HSE06 predicts that the Si–O complex (Si$_{\mathrm{Zr}}$–O$_{\mathrm{i}}$) in monoclinic zirconia (charge +1, spin 1/2, about C1 symmetry, nucleus: Zr with 8 O at 2.04 to 2.71 Å, 2.71 Å from the atom with the most spin) has a quadrupole coupling eQVzz/h of ⁹¹Zr of -59.5 MHz, a field-gradient asymmetry η of 0.36, a net spin on the atom (in its Voronoi cell) of -0.003 electrons, a net s spin on the atom (in its PAW sphere) of -0.001 electrons and a net d spin on the atom (in its PAW sphere) of -0.003 electrons.
DD-PBE0 on HSE06 geometries predicts that the Mg–vacancy complex (Mg$_{\mathrm{Hf}}$–Vac$_{\mathrm{O}}$) in HZO (Pc) (polar orthorhombic phase, Hf and Zr in alternate (001) planes, charge -1, spin 1/2, on the O site with 2 Hf and 1 Zr at a mean 2.11 Å, about C1 symmetry, nucleus: Zr with 7 O at 2.04 to 2.28 Å, 3.54 Å from the atom with the most spin) has a quadrupole coupling eQVzz/h of ⁹¹Zr of 22.7 MHz and a net spin on the atom (in its Voronoi cell) of 0.008 electrons.